Computed values

- amorphous InGaZnO4 with a low mass density of 5.53 g cm⁻³, O atom (of a hydroxyl; neighbours Ga at 1.94 Å (which has 4 O), Zn at 2.08 Å (4 O), Zn at 2.11 Å (4 O); H at 0.986 Å; 0.99 Å from the defect) at interstitial H (charge +1; as a hydroxyl; nearest metals Zn at 2.5 Å, Ga at 2.5 Å, Zn at 2.5 Å, Ga at 2.7 Å and Zn at 3.0 Å), broadened by 1 eV, energy scale aligned to the experimental peak of ZnO: r2SCAN with a full core hole (remark: not checked against measurements; a learned potential made the glass) O K-edge XANES peak cross-section (only peak) 1.59 Mb
- non-crystalline In-Ga oxide of metal composition In:Ga = 2:1, O atom (neighbours Ga at 1.88 Å (which has 4 O), In at 2.09 Å (5 O), In at 2.13 Å (5 O); 2.59 Å from the defect) at an O vacancy (charge +2; the missing O was bonded to 4 In; nearest metals In at 2.1 Å, In at 2.2 Å, In at 2.4 Å, In at 2.7 Å and In at 3.2 Å), broadened by 1 eV, energy scale aligned to the experimental peak of ZnO: r2SCAN with half a core hole (remark: not checked against measurements; a learned potential made the glass) O K-edge absorption cross section at the 1st of 3 peaks 0.94 Mb, oxygen K-edge photoabsorption cross section at peak 2 of 3 0.87 Mb, absolute height of the 3rd of 3 oxygen K-edge absorption peaks 0.75 Mb